DFT results

r²SCAN predicts that substitutional potassium on the aluminum site in Al3 Ga1 P4 [#215] (an ordered alloy) has a r_min(K–P), charge state q = 0 of 2.79 Å, a potassium displacement from the lattice site in the 0 charge state of 0.65 Å, a r_min(K–P), charge state q = -1 of 2.72 Å, a potassium displacement from the lattice site in the -1 charge state of 0.51 Å, a r_min(K–P), charge state q = -2 of 2.80 Å and a potassium displacement from the lattice site in the -2 charge state of 0.48 Å.